Computed values

formula; space group; functional; E_form [eV atom⁻¹]
Hf2(CN2)N2; P-3m1; DFT (PBE); -1.1
tetragonal CrV2O4; I4_1md; DFT (r2SCAN); -2.4